Calculations on intermetallic SrTl3 [Pm-3m] with DFT (r2SCAN) yield a ρ of 9.62 g/cm^3, an E_coh per atom of 2.32 eV per atom and a total density of states (TDOS) at EF of 0.577 per eV per atom.